A C atom (in C5HF6O2; bonded to 3 F and C; C-F 1.33 to 1.35 Å, C-C 1.52 Å) of reacted hexafluoroacetylacetone (enol) (split into C5HF6O2 (on Si) and H (on O)) on dried amorphous SiO₂ substrate with exposed, strained silicon sites and 1.4 × 10¹⁴ free OH groups per cm² (adsorbate coverage of 0.69 per nm²) was studied in PBEsol ΔSCF on r²SCAN+rVV10 geometries (remark: not checked against measurements; one small patch, and a learned potential made the glass; the surface is metastable, as it has a lower form; other products may be lower), where its C 1s BE shift relative to the C site in gaseous H(hfac) with bonds to 3 F and C and heavy-atom neighbors at 1.32, 1.34, 1.35 and 1.54 Å equals -0.35 eV.